Computed values

## cyclo[CCCH$_2$CHCHCCHCH]* + O* → cyclo[CCCHCHCCHCHCH]* + OH* on Rh(111)
r2SCAN+rVV10//rev-vdW-DF2 results
remark: the same calculation in rev-vdW-DF2 missed its lab check; the slab's lower magnetic state isn't used
activation energy E$_a$ (reference: reactants adsorbed separately): 1.30 eV

## MoO$_2$Br$_2$* + H* → MoO$_2$Br* + HBr* over Mo(110) at an H precoverage of 10.7 per nm², 1.12 nm² cell
optB88-vdW//rev-vdW-DF2 results
remark: the same calculation in rev-vdW-DF2 missed its lab check on clean surfaces' barriers; it may split as it lands; only an estimate, as no saddle converged
activation energy E$_a$ (reference: reactants adsorbed separately): 2.72 eV

## conversion of adsorbed CH$_3$C(C)CHC(CH$_3$)CHO and adsorbed oxygen into adsorbed CH$_3$C(C)CHC(CH$_3$)CO and adsorbed OH on Ru(0001)
RPBE//rev-vdW-DF2 results
remark: a lower path, on which other bonds change too, may exist
activation energy E$_a$ (reference: reactants adsorbed separately): 1.57 eV

## surface reaction Rh(CH3)Cl2(ads) + H(ads) → RhCl2(ads) + CH4(ads) on Al/Rh-terminated RhAl(110)
r2SCAN+rVV10//rev-vdW-DF2 results
remark: the same calculation in rev-vdW-DF2 missed its lab check
activation energy E$_a$ (reference: reactants adsorbed separately): 0.75 eV

## Al(CH$_3$)$_2$ClF* + TaF$_4$* → Ta(CH$_3$)F$_4$* + Al(CH$_3$)ClF* on Al$_3$Ta(110) (Al termination)
rev-vdW-DF2 results
remark: this method missed its lab check; the saddle is only one stage's, and another may be higher; the barrier may be too low, as DFT didn't follow the whole path; DFT didn't follow the whole path
activation energy E$_a$ (reference: reactants adsorbed separately): 1.14 eV

## the reaction Ir(cod)(Cp)* + O* → Ir(cyclo[CCH2CH2CHCHCH2CH2CH])(Cp)* + OH* on Ir(111), cod: 1,5-cyclooctadiene
RPBE//rev-vdW-DF2 results
remark: a lower path, on which other bonds change too, may exist
activation energy E$_a$ (reference: reactants adsorbed separately): 1.04 eV

## H$_2$* + Cl* → HCl* + H* on RuAl (100), Al-terminated surface
rev-vdW-DF2 results
remark: this method missed its lab check; probably too high; only an estimate, as no saddle converged; the top lies below the separated reactants or products
activation energy E$_a$ (reference: reactants adsorbed separately): 1.39 eV

## *AlH$_2$ + *NiCl$_2$ → *AlH$_2$Cl + *NiCl on the mixed Al/Ni-terminated NiAl(110) surface
rev-vdW-DF2 results
remark: this method missed its lab check; the saddle is only one stage's, and another may be higher; DFT didn't follow the whole path
activation energy E$_a$ (reference: reactants adsorbed separately): 0.13 eV

## the reaction Al(CH3)2Cl* + TiCl4* → Al(CH3)2Cl2* + TiCl3* on Al-terminated Al3Ti(110)
r2SCAN+rVV10//rev-vdW-DF2 results
remark: the same calculation in rev-vdW-DF2 missed its lab check; an adsorbate has partly split; close to its periodic image, so may depend on the cell's size
activation energy E$_a$ (reference: reactants adsorbed separately): 1.16 eV

## conversion of adsorbed CH$_3$NC(CH$_3$)NCHO and adsorbed oxygen into adsorbed CH$_3$NC(CH$_3$)NCO and adsorbed OH on Cu(111)
rev-vdW-DF2 results
remark: this method missed its lab check
activation energy E$_a$ (reference: reactants adsorbed separately): 1.35 eV

## the reaction PtF6* + H* → PtF5* + HF* on Si-terminated PtSi(011) (axes b < a < c)
rev-vdW-DF2 results
remark: this method missed its lab check; the path may rise further; only an estimate, as no saddle converged; further bonds break past the saddle
activation energy E$_a$ (reference: reactants adsorbed separately): 1.03 eV

## conversion of adsorbed NH$_3$ and adsorbed oxygen into adsorbed NH$_2$ and adsorbed OH on Ni(111)
optB88-vdW//rev-vdW-DF2 results
remark: the same calculation in rev-vdW-DF2 missed its lab check; a lower minimum lies just before the saddle
activation energy E$_a$ (reference: reactants adsorbed separately): 1.00 eV

## the reaction Si2H6* + Cl* → SiH3SiH2* + HCl* on Si-terminated Mo3Si(110)
RPBE//rev-vdW-DF2 results
remark: an adsorbate has partly split
activation energy E$_a$ (reference: reactants adsorbed separately): 0.55 eV

## Al(C$_2$H$_5$)$_2$ + CuCl → Al(C$_2$H$_5$)$_2$Cl + Cu reaction with all species adsorbed on Al-terminated θ-CuAl$_2$(001)
r2SCAN+rVV10//rev-vdW-DF2 results
remark: the same calculation in rev-vdW-DF2 missed its lab check
activation energy E$_a$ (reference: reactants adsorbed separately): 0.61 eV

## the reaction Al(CH3)3Cl* + TiCpCl2* → Ti(CH3)CpCl2* + Al(CH3)2Cl* on Al-terminated γ-TiAl(110)
optB88-vdW//rev-vdW-DF2 results
remark: the same calculation in rev-vdW-DF2 missed its lab check; a lower minimum lies just before the saddle; only an estimate, as no saddle converged
activation energy E$_a$ (reference: reactants adsorbed separately): 1.41 eV

## reaction SiH4* + Cl* → SiH3* + HCl* on Si-terminated C54-TiSi2(111) precovered with 10.3 Cl per nm², 1.36 nm² cell
optB88-vdW//rev-vdW-DF2 results
remark: the same calculation in rev-vdW-DF2 missed its lab check on clean surfaces' barriers; the surface itself rearranges; the layer rearranges into a lower form than its reference; the layer has a lower arrangement that the search missed; the layer rearranges into a higher form than its reference, and a lower one may exist; may include a further rebuilding of the surface; a lower path may have been missed; only an estimate, as no saddle converged
activation energy E$_a$ (reference: reactants adsorbed separately): 2.34 eV

## surface reaction Nb(CH$_3$)* + H* → Nb* + CH$_4$* on the Si-terminated NbSi$_2$(10$\bar{1}$2) surface
optB88-vdW//rev-vdW-DF2 results
remark: the same calculation in rev-vdW-DF2 missed its lab check; the surface itself rearranges; the saddle is only one stage's, and another may be higher; DFT didn't follow the whole path
activation energy E$_a$ (reference: reactants adsorbed separately): 0.83 eV

## the reaction Ta(CH3)2* + H* → Ta(CH3)* + CH4* on Si-terminated TaSi2(10-12)
r2SCAN+rVV10//rev-vdW-DF2 results
remark: the same calculation in rev-vdW-DF2 missed its lab check
activation energy E$_a$ (reference: reactants adsorbed separately): 0.91 eV

## reaction H2O* + O* → 2 OH* on Si-terminated hexagonal MoSi2(10-11)
RPBE//rev-vdW-DF2 results
activation energy E$_a$ (reference: reactants adsorbed separately): 0.30 eV

## reaction TiBr4* + SiH3* → TiBr3* + SiH3Br* on Si-terminated TiSi(210) (axes b < c < a)
rev-vdW-DF2 results
remark: this method missed its lab check; a lower minimum lies just before the saddle
activation energy E$_a$ (reference: reactants adsorbed separately): 0.75 eV

## TaF$_5$(a) + H(a) → TaF$_4$(a) + HF(a) on an ε-TaN(10$\bar{1}$1) slab terminated by N atoms
RPBE//rev-vdW-DF2 results
remark: a lower path, on which other bonds change too, may exist; only an estimate, as no saddle converged; a reactant or product has no intact minimum
activation energy E$_a$ (reference: reactants adsorbed separately): 3.07 eV

## the reaction Co(tmeda)Cl2* + H* → Co(tmeda)Cl* + HCl* on Co/Si-terminated CoSi(100), tmeda: tetramethylethylenediamine
r2SCAN+rVV10//rev-vdW-DF2 results
remark: the same calculation in rev-vdW-DF2 missed its lab check; the energy of spin polarization is rev-vdW-DF2's; the barrier may be far too high, as the path may not begin at the reactant's lowest pose; probably too high; only an estimate, as no saddle converged; the slab's lower magnetic state isn't used
activation energy E$_a$ (reference: reactants adsorbed separately): 1.71 eV

## reaction Mo((CH3)3CNH)((CH3)3CN)(NH2)* + H* → Mo((CH3)3CN)(NH2)* + (CH3)3CNH2* on Mo/N-terminated β-Mo2N(001)
r2SCAN+rVV10//rev-vdW-DF2 results
remark: the same calculation in rev-vdW-DF2 missed its lab check; the program warned about an electronic state; the saddle is only one stage's, and another may be higher; DFT didn't follow the whole path
activation energy E$_a$ (reference: reactants adsorbed separately): 2.10 eV

## reaction of adsorbed SiCl with adsorbed H to form adsorbed HCl and adsorbed Si on tungsten (110)
RPBE//rev-vdW-DF2 results
remark: only an estimate, as no saddle converged
activation energy E$_a$ (reference: reactants adsorbed separately): 2.39 eV